Simulation summary

crystal	case	theory	remark	result
thermal ALD of TaN on N-terminated ε-TaN(10-11) from TaCl5, then (CH3)3CNH2	doses: 10 Pa for 2 s then 100 Pa for 10 s, with 5 s purges	a mean-field microkinetic model on r2SCAN+rVV10//rev-vdW-DF2 (worse than guessing on published processes)	this model missed its lab check; the model lacks some of a nitride's states, so a lack of growth may be false; no growth of TaN, with solid C favoured; that may be false, as this functional puts deposition too far uphill; not yet steady	net GPC (N, 400 °C) -0.0089 atoms/nm²; net GPC (Ta, 400 °C) -0.0088 atoms/nm²
TiN thermal ALD with alternating TiBr₄ and N₂H₄ pulses, TiBr₄ first, on TiN(100) with mixed N–Ti termination	doses: 10 Pa for 2 s then 100 Pa for 10 s, with 5 s purges	a mean-field microkinetic model on optB88-vdW//rev-vdW-DF2 (worse than guessing on published processes)	this model missed its lab check; the model lacks some of a nitride's states, so a lack of growth may be false; no growth of TiN; that may be false, as this functional puts deposition too far uphill	net GPC (N, 100 °C) 0.00 atoms/nm²; net GPC (Ti, 100 °C) 0.00 atoms/nm²; net GPC (N, 200 °C) 0.00 atoms/nm²; net GPC (Ti, 200 °C) 0.00 atoms/nm²; net GPC (N, 300 °C) 0.00 atoms/nm²; net GPC (Ti, 300 °C) 0.00 atoms/nm²